Within rev-vdW-DF2, the band of the Si-O stretch of OH bonded to Si (mixed with the motion of the slab's own bonds; bend of OH bonded to Si; 2 modes per cell) at the reacting site before the step O-SiMe3* + InMe3 → O-InMe2* + SiMe4 (earlier: SiMe3(NMe2) binds at O-H and loses NMe2 as HNMe2) on α-cristobalite SiO2(101) slab bearing 4.9 single silanols (≡Si-OH) per square nanometer of surface (1.6 nm² cell) is found to have a mean internuclear distance r of the bonds taking part in the stretch of 1.638 angstrom.